Simulation summary

GGA-PBE run on ZrSi2N4 in Pm, #6, neutral silicon self-interstitial (Si_{i}), 28-atom simulation cell finished: maximum host-atom displacement Δr_max = 1.672 angstrom
GGA-PBE run on NaAgCo2O4 (010) in C2/m, #12, 5.7 Å thick (remark: doubtful: the cell isn't fully relaxed) finished: surface energy σ = 1.3 J/m^2
GGA-PBE run on NiSi2 in Fm-3m, (111) surface, 12.4 Å film (remark: doubtful: it includes the strain energy of another functional's geometry) finished: surface energy σ = 1.0 J/m^2
HSE run on delafossite CuInO2 (11-20) in R-3m, #166, 6.7 Å thick finished: CBM depth below vacuum = 4.0 eV
r²SCAN run on Mn4Cu (10-11) in R-3m, #166, 8.5 Å thick (remark: doubtful) finished: computed bandgap energy = 0.0 eV
GGA-PBE run on TiWCN in P3m1, Zr substituting for Ti, 25% Zr finished: a-axis lattice constant = 2.943 angstrom, lattice parameter c = 5.683 angstrom, average of the 6 shortest interatomic distances from the doping site = 2.284 angstrom, relative change in volume per atom = 3.090 %
PBE+D3(BJ) run on BiSbSe2Te in R3m, #160 finished: harmonic average of the effective mass of holes over crystal directions = 0.128 m0, G_H = 24.64 GPa, VRH-averaged elastic modulus E = 61.23 GPa, C11 = 83.62 GPa, C12 = 24.11 GPa
revPBE run on ZrO2 in P42/nmc, N substituting for O, 25% N finished: M_tot per cell = 1 Bohr magnetons, largest single-site spin moment (m_max) = 0.654 Bohr magnetons